Within SevenNet-0 (machine-learned potential), neutral V_{Ta} in Nb1 Ru6 Ta1 (I4/mmm, tetragonal) (32-atom supercell, referenced to the pure elements) is found to have a defect formation energy of 3.72 eV.

Neutral Inᵢ in Au1 In1 Ni1 Sn1 (P3m1, trigonal) (36-atom supercell, referenced to the pure elements) was studied in hybrid DFT (HSE06) (remark: doubtful: it includes the strain energy of another functional's geometry), where its defect formation energy equals 0.79 eV.

Within r2SCAN+D4, neutral V_{Bi} (site 1 of 2) in Bi2 Se3 (P2₁/m, monoclinic) (Se-rich limit, 40-atom supercell) (remark: doubtful) is found to have a defect formation energy of 1.66 eV.

A neutral P vacancy (site 2 of 2) in MgMn2P2O8F2 (P1) (30-atom cell, from the pure elements) was studied in DFT (r2SCAN) (remark: doubtful: the cell isn't fully relaxed), where its defect formation energy equals 10.94 eV.